Computed values

| crystal | symmetry | system | method | remark | result | lab value |
|---|---|---|---|---|---|---|
| OsTe2 | Pnnm | (010) surface, 6.4 Å film | HSEsol | doubtful: it includes the strain energy of another functional's geometry | surface energy 1.35 J/m2 | - |
| TiRh2Sn intermetallic | I4/mmm, No. 139 | neutral Rh vacancy, 32 atoms per supercell | r²SCAN | - | mean outward shift of the defect site's first shell of neighbours -0.025 Å; largest shift of a host atom 0.126 Å | - |
| SrLaAuIn intermetallic | F-43m, No. 216 | Lu substituting for La, 1-in-8 replacement | WC | - | density of states within about 0.4 eV of the Fermi level 0.668 states/eV per atom | - |
| NiZrGeAs | P4/nmm, No. 129 | Pt substituting for Ni, 1-in-8 replacement | PET-OMat-S (machine-learned potential) | - | substitution energy 0.40 eV | - |
| V8Ir intermetallic | I4/mmm, No. 139 | (100) surface plane, 17.8 Å thick film | HSE06 | - | density of states within about 0.2 eV of the Fermi level 0.727 states/eV per atom | - |
| NiAl3 | Pnma | (001) surface, 7.2 Å film | PBEsol | - | theoretical band gap 0.00 eV | bulk NiAl3 (Pnma): band gap = 0 eV (metallic, no gap) |
| IrPTe | Pmn21 | - | LDA | doubtful: the gap is so narrow that the bands may be inverted | electron effective mass 0.43 m_e | - |
| Ba11Sr3 | C2/m | La substituting for Sr (12-fold site), 1 in 6 | PBEsol | - | substitution energy 0.60 eV | - |
| PdZn3 intermetallic | I4/mmm, No. 139 | - | r²SCAN | - | lattice constant a 3.712 Å; lattice constant c 8.055 Å | - |
| Ca3Ag2 | P4/mbm | (100) surface, 8.0 Å film | HSE06 | doubtful | density of states within about 0.2 eV of the Fermi level 0.722 states/eV per atom | - |
| InGaSb2 | Pmc21 | (110) surface, 11.6 Å film | r²SCAN | - | mean distance to the nearest neighbour 2.678 Å; distance between the film's outermost nuclei 9.625 Å; shortest distance between two atoms 2.575 Å | - |
| Sr4NiO6 (strontium nickel oxide) | R-3c, No. 167 | Se substituting for O, x_Se = 4.17% | r²SCAN | - | lattice constant a 9.711 Å; lattice constant c 12.01 Å; mean distance from the doped site to its nearest neighbour 2.403 Å; change in volume per atom 3.718 % | - |
| Hg8Zn4Se6TeS5 | Cm, No. 8 | - | PET-MAD-S 1.6 (machine-learned potential) | - | formation energy -0.41 eV/atom | - |
| Pd3Ge4 (palladium germanide) | R-3m, No. 166 | - | MACE-MPA-0 (machine-learned potential) | - | lowest optical phonon at the zone centre (negative if imaginary) 52.66 cm⁻¹ | - |
| LiBi3O4At2 | Amm2, No. 38 | - | r²SCAN | - | theoretical band gap 1.45 eV | - |
| Pt2Au2Cu3 intermetallic | P-1, No. 2 | neutral Cu on the Au site, 28-atom supercell, elemental reference states | r²SCAN | - | formation energy -0.19 eV | - |
| Y8C3N | R-3m, No. 166 | - | r²SCAN+SOC | - | formation energy -0.68 eV/atom | - |
| Li4ZnN2 (lithium zinc nitride) | R-3m, No. 166 | (11-20) surface plane, 9.0 Å thick film | HSE06 | - | electron affinity 2.19 eV | - |
| MgTiGa2 intermetallic | P4/mmm, No. 123 | Cd substituting for Mg, 1-in-8 replacement | SevenNet-0 (machine-learned potential) | doubtful: it relaxed to a cell whose proportions differ from the given one's by over 8% | substitution energy 0.24 eV | - |
| Sr2Pt3AuSi4 | P-4m2 | neutral Au vacancy, 40-atom cell | HISS | - | density of states within about 0.4 eV of the Fermi level 0.344 states/eV per atom | - |
| Ti3Ga intermetallic | Pm-3m, No. 221 | (111) surface plane, 13.7 Å thick film | WC | - | density of states within about 0.2 eV of the Fermi level 1.314 states/eV per atom | - |
| CoPd4Al5 intermetallic | P4/mmm, No. 123 | (110) surface plane, 8.5 Å thick film | HSE06 | - | density of states within about 0.2 eV of the Fermi level 0.269 states/eV per atom; spin polarisation near the Fermi level -2.26 %; largest spin moment on one atom 1.660 μB | - |
| CsKPb2Bi2 intermetallic | Cm, No. 8 | As substituting for Bi, 1-in-12 replacement | HSEsol | - | density of states within about 0.4 eV of the Fermi level 0.076 states/eV per atom | - |
| wurtz-stannite Ag2CdGeS4 | - | Bi substituting for Ge, 1-in-4 replacement | LC-ωPBE | doubtful | net spin moment of the cell 0.250 μB; largest spin moment on one atom 0.045 μB | - |
| VSn intermetallic | I4/mmm, No. 139 | (001) surface plane, 14.8 Å thick film | r²SCAN | - | mean distance to the nearest neighbour 2.689 Å; distance between the film's outermost nuclei 12.05 Å; shortest distance between two atoms 2.543 Å | - |
| Y3C (yttrium carbide) | Immm, No. 71 | (010) surface plane, 9.9 Å thick film | r²SCAN | - | work function 2.66 eV | - |
| PdAsS | P2_13, No. 198 | P substituting for S, 1-in-8 replacement | r²SCAN | - | lattice constant a 5.978 Å; mean distance from the doped site to its 4 nearest neighbours 2.409 Å; change in volume per atom -0.673 % | - |
| TaWMo2C4 | P3m1 | N substituting for C (next to 3 Ta and 3 W), 1 in 16 | r²SCAN+rVV10 | - | density of states within about 0.4 eV of the Fermi level 0.292 states/eV per atom | - |
| TiPtAu intermetallic | I4mm, No. 107 | (110) surface plane, 11.8 Å thick film | LDA | doubtful: it includes the strain energy of another functional's geometry | surface energy 2.03 J/m2 | - |
| Zr3Au2Zn4 intermetallic | C2/m, No. 12 | (001) surface plane, 14.0 Å thick film | HISS | - | theoretical band gap 0.00 eV | - |
| K4RuN6O12 | R-3, No. 148 | neutral K vacancy (site 1 of 2), 46 atoms per supercell | r²SCAN | - | mean outward shift of the defect site's first shell of neighbours 0.083 Å; largest shift of a host atom 0.213 Å | - |
| Nb2O2F3 | C2/c | Cl substituting for O, 1 in 8 | PBEsol | - | substitution energy 3.62 eV | - |